Computed values

crystal	case	method	remark	result
a-SiO2 slab with 4.1 surface OH per nm²	reaction O-H* + IMe → O* and (IMe·H)* (IMe = 1,3-dimethylimidazol-2-ylidene), lateral cell area 1.45 nm², under 10 Pa of gas	transition-state theory on rev-vdW-DF2//r2SCAN+rVV10	this method missed its lab check on sticking probabilities; no saddle was found; one patch of a glass that a learned potential made; the reference surface relaxed to a lower form; the slab has a lower form	log10 of the forward turnover frequency in s⁻¹ at 250 °C, neglecting the reverse reaction 4.4
amorphous MoO3 with 4.1 × 10¹⁴ OH/cm² (model of Mo native oxide)	reaction SiMe2(NMe2)2 → SiC6H18N2(H)* (in which the surface's O-H bond parts, with what it took from the surface in brackets; SiMe2(NMe2)2 = bis(dimethylamino)dimethylsilane), lateral cell area 1.46 nm², under 10 Pa of gas	transition-state theory on optB88-vdW//r2SCAN+rVV10	r2SCAN+rVV10 missed its lab check on sticking probabilities; an electron probably moves on adsorption; no saddle was found; one patch of a glass that a learned potential made; the adsorbed molecule is an ion	log10 of the forward turnover frequency in s⁻¹ at 250 °C, neglecting the reverse reaction 4.3
clean (0001) surface of ruthenium	reaction [C4H7O]* + MoO2Cl2 → Cl* + [C4H7O]MoO2Cl* at a full inhibitor layer of butanal (bound by butanal → C4H7O* + ½ H2; 3.8 per nm²), lateral cell area 1.57 nm², under 10 Pa of gas	transition-state theory on optB88-vdW//r2SCAN+rVV10	not checked against measurements; from a constrained structure, not a true saddle; with estimated vibrations	log10 of the forward turnover frequency in s⁻¹ at 400 °C, neglecting the reverse reaction 4.2
clean TiN(100)	reaction Ru(dmbd)(CO)3 → Ru(dmbd)(CO)2* + CO* (Ru(dmbd)(CO)3 = tricarbonyl(2,3-dimethylbutadiene)ruthenium) at a full inhibitor layer of acetic acid (bound by AcOH → C2H3O2* + ½ H2; 5.6 per nm²), less one molecule per cell,, lateral cell area 1.78 nm², under 10 Pa of gas	transition-state theory on r2SCAN+rVV10	not checked against measurements; no saddle was found; the products lie above the transition state; with estimated vibrations	log10 of the forward turnover frequency in s⁻¹ at 250 °C, neglecting the reverse reaction -2.9
clean (110) surface of tungsten	reaction MoCl5 → MoCl4* + Cl* at a full inhibitor layer of diethyl sulfide (bound by Et2S → C2H5S* + C2H5*; 2.7 per nm²), less one molecule per cell,, lateral cell area 1.48 nm², under 10 Pa of gas	transition-state theory on rev-vdW-DF2//r2SCAN+rVV10	not checked against measurements; no saddle was found; the inhibitors move aside, over an unknown barrier; the products lie above the transition state; with estimated vibrations	log10 of the forward turnover frequency in s⁻¹ at 400 °C, neglecting the reverse reaction 4.1
a-Ta2O5 slab with 4.7 surface OH per nm²	reaction O-H* + Mo(C6H6)2 → O-Mo(C6H6)(C6H6·H)*, lateral cell area 1.27 nm², under 10 Pa of gas	transition-state theory on HSE06-D3(BJ)//r2SCAN+rVV10	r2SCAN+rVV10 missed its lab check on sticking probabilities; a lower path may exist; a structure isn't fully relaxed; one patch of a glass that a learned potential made; the slab has a lower form	log10 of the forward turnover frequency in s⁻¹ at 250 °C, neglecting the reverse reaction -0.9
amorphous WO3 with 4.1 × 10¹⁴ OH/cm² (model of W native oxide)	reaction BuPO3H2 → PC4H11O3(H)* (in which the surface's O-H bond parts, with what it took from the surface in brackets; BuPO3H2 = butylphosphonic acid), lateral cell area 1.46 nm², under 10 Pa of gas	transition-state theory on HSE06-D3(BJ)//r2SCAN+rVV10	r2SCAN+rVV10 missed its lab check on sticking probabilities; no saddle was found; one patch of a glass that a learned potential made	log10 of the forward turnover frequency in s⁻¹ at 250 °C, neglecting the reverse reaction 4.3
bare C54-TiSi2(001)	reaction HfCl4 → HfCl3* + Cl* at a full inhibitor layer of bis(dimethylamino)dimethylsilane (bound by SiMe2(NMe2)2 → SiC4H12N* + C2H6N*; 1.3 per nm²), less one molecule per cell,, 1.57 nm² cell, gas at 10 Pa	transition-state theory on r2SCAN+rVV10	not checked against measurements; no saddle was found; the products lie above the transition state; the slab has a lower form; with estimated vibrations	log10 of the forward turnover frequency in s⁻¹ at 250 °C, neglecting the reverse reaction 4.1